DFT results

According to HSE06+SOC, electron carriers in γ-anhydrous calcium sulfate [P6₄22] has a Seebeck coefficient at 600 K (doping 1e+18 per cm³) of -524 μV/K, a Seebeck coefficient at 600 K (doping 1e+19 per cm³) of -328 μV/K and a Seebeck coefficient at 600 K (doping 1e+20 per cm³) of -147 μV/K.
At the r2SCAN+SOC level, holes in Mg3ZnO4 [Pm-3m] shows a Seebeck coefficient at 600 K (doping 1e+18 per cm³) of 747 μV/K, a Seebeck coefficient at 600 K (doping 1e+19 per cm³) of 549 μV/K, a Seebeck coefficient at 600 K (doping 1e+20 per cm³) of 350 μV/K and a Seebeck coefficient at 600 K (doping 1e+21 per cm³) of 153 μV/K.
At the r2SCAN+SOC level, electron carriers in BO₃SbSr₃ [P6₃/mmc] shows a Seebeck coefficient at 600 K (doping 1e+18 per cm³) of -683 μV/K, a Seebeck coefficient at 600 K (doping 1e+19 per cm³) of -485 μV/K, a Seebeck coefficient at 600 K (doping 1e+20 per cm³) of -291 μV/K and a Seebeck coefficient at 600 K (doping 1e+21 per cm³) of -126 μV/K.
At the HSE06+SOC level, electron carriers in MgO₆PdSr₃ [R-3c] (remark: The electrons are so heavy that they may hop rather than move in bands, which the calculation assumes) shows a Seebeck coefficient at 600 K (doping 1e+18 per cm³) of -869 μV/K, a Seebeck coefficient at 600 K (doping 1e+19 per cm³) of -671 μV/K, a Seebeck coefficient at 600 K (doping 1e+20 per cm³) of -472 μV/K and a Seebeck coefficient at 600 K (doping 1e+21 per cm³) of -273 μV/K.
According to HSE06+SOC, electron carriers in CsCl-type lead monosulfide has a Seebeck coefficient at 600 K (doping 1e+18 per cm³) of 71 μV/K, a Seebeck coefficient at 600 K (doping 1e+19 per cm³) of 71 μV/K, a Seebeck coefficient at 600 K (doping 1e+20 per cm³) of 69 μV/K and a Seebeck coefficient at 600 K (doping 1e+21 per cm³) of 1 μV/K.
According to r2SCAN+SOC, mobile holes (h⁺) in Al₂Ca₃Si₂ [Immm] (remark: The undoped crystal's own electrons and holes change the coefficient by 10 μV/K or more up to 10²¹ per cm³ at 300 K, up to 10²¹ at 600 K and up to 10²¹ at 900 K, and the second set's often at heavier doping and lower temperature too. Those values, of which some even have their sign reversed, hang on the overlap, and on giving electrons and holes the same relaxation time. r2SCAN can close a real gap. HSE06 gives these bands no gap) has a Seebeck coefficient at 600 K (doping 1e+18 per cm³) of -2 μV/K, a Seebeck coefficient at 600 K (doping 1e+19 per cm³) of -2 μV/K, a Seebeck coefficient at 600 K (doping 1e+20 per cm³) of -2 μV/K and a Seebeck coefficient at 600 K (doping 1e+21 per cm³) of -6 μV/K.
According to r2SCAN+SOC, electron carriers in brownmillerite In₂O₅Sr₂ [Ima2] has a Seebeck coefficient at 600 K (doping 1e+18 per cm³) of -440 μV/K, a Seebeck coefficient at 600 K (doping 1e+19 per cm³) of -247 μV/K and a Seebeck coefficient at 600 K (doping 1e+20 per cm³) of -90 μV/K.
At the HSE06+SOC level, mobile holes (h⁺) in caesium dihydrogen phosphate [P2₁] (remark: The holes are so heavy that they may hop rather than move in bands, which the calculation assumes) shows a Seebeck coefficient at 600 K (doping 1e+18 per cm³) of 800 μV/K, a Seebeck coefficient at 600 K (doping 1e+19 per cm³) of 601 μV/K, a Seebeck coefficient at 600 K (doping 1e+20 per cm³) of 402 μV/K and a Seebeck coefficient at 600 K (doping 1e+21 per cm³) of 202 μV/K.
At the r2SCAN+SOC level, electron carriers in beta-BaMo₂O₉Te (remark: The electrons are so heavy that they may hop rather than move in bands, which the calculation assumes) shows a Seebeck coefficient at 600 K (doping 1e+18 per cm³) of -812 μV/K, a Seebeck coefficient at 600 K (doping 1e+19 per cm³) of -613 μV/K, a Seebeck coefficient at 600 K (doping 1e+20 per cm³) of -414 μV/K and a Seebeck coefficient at 600 K (doping 1e+21 per cm³) of -212 μV/K.
According to HSE06+SOC, mobile holes (h⁺) in lanthanum orthovanadate [P2₁/c] has a Seebeck coefficient at 600 K (doping 1e+18 per cm³) of 758 μV/K, a Seebeck coefficient at 600 K (doping 1e+19 per cm³) of 560 μV/K, a Seebeck coefficient at 600 K (doping 1e+20 per cm³) of 362 μV/K and a Seebeck coefficient at 600 K (doping 1e+21 per cm³) of 173 μV/K.
According to r2SCAN+SOC, holes in BiAsSe3 [P21/m] (remark: The undoped crystal's own electrons and holes change the coefficient by 10 μV/K or more up to 10¹⁹ per cm³ at 600 K and up to 10²⁰ at 900 K, and the second set's often at heavier doping and lower temperature too. Those values hang on the gap, and on giving electrons and holes the same relaxation time. r2SCAN usually makes a gap too narrow. HSE06 gives these bands a gap of 0.67 eV) has a Seebeck coefficient at 600 K (doping 1e+18 per cm³) of 182 μV/K, a Seebeck coefficient at 600 K (doping 1e+19 per cm³) of 420 μV/K, a Seebeck coefficient at 600 K (doping 1e+20 per cm³) of 246 μV/K and a Seebeck coefficient at 600 K (doping 1e+21 per cm³) of 91 μV/K.
According to HSE06+SOC, electron carriers in O₁₁PbTa₂V₂ [R-3m] has a Seebeck coefficient at 600 K (doping 1e+18 per cm³) of -648 μV/K, a Seebeck coefficient at 600 K (doping 1e+19 per cm³) of -452 μV/K, a Seebeck coefficient at 600 K (doping 1e+20 per cm³) of -266 μV/K and a Seebeck coefficient at 600 K (doping 1e+21 per cm³) of -135 μV/K.
According to r2SCAN+SOC, mobile holes (h⁺) in F₅InSr [C2/c] (remark: The holes are so heavy that they may hop rather than move in bands, which the calculation assumes) has a Seebeck coefficient at 600 K (doping 1e+18 per cm³) of 877 μV/K, a Seebeck coefficient at 600 K (doping 1e+19 per cm³) of 679 μV/K, a Seebeck coefficient at 600 K (doping 1e+20 per cm³) of 481 μV/K and a Seebeck coefficient at 600 K (doping 1e+21 per cm³) of 283 μV/K.
At the r2SCAN+SOC level, electrons in BaSb3 [C2/m] (remark: The undoped crystal's own electrons and holes change the coefficient by 10 μV/K or more up to 10²⁰ per cm³ at 300 K, up to 10²¹ at 600 K and up to 10²¹ at 900 K, and the second set's often at heavier doping and lower temperature too. Those values, of which some even have their sign reversed, hang on the overlap, and on giving electrons and holes the same relaxation time. r2SCAN can close a real gap. HSE06 gives these bands no gap) shows a Seebeck coefficient at 600 K (doping 1e+18 per cm³) of -3 μV/K, a Seebeck coefficient at 600 K (doping 1e+19 per cm³) of -3 μV/K, a Seebeck coefficient at 600 K (doping 1e+20 per cm³) of -7 μV/K and a Seebeck coefficient at 600 K (doping 1e+21 per cm³) of -44 μV/K.
At the r2SCAN+SOC level, electron carriers in silver indium tungsten oxide [P2/c] shows a Seebeck coefficient at 600 K (doping 1e+18 per cm³) of -793 μV/K, a Seebeck coefficient at 600 K (doping 1e+19 per cm³) of -594 μV/K, a Seebeck coefficient at 600 K (doping 1e+20 per cm³) of -396 μV/K and a Seebeck coefficient at 600 K (doping 1e+21 per cm³) of -199 μV/K.
According to HSE06+SOC, electron carriers in cubic strontium disilicide has a Seebeck coefficient at 600 K (doping 1e+18 per cm³) of 92 μV/K, a Seebeck coefficient at 600 K (doping 1e+19 per cm³) of 84 μV/K, a Seebeck coefficient at 600 K (doping 1e+20 per cm³) of -16 μV/K and a Seebeck coefficient at 600 K (doping 1e+21 per cm³) of -91 μV/K.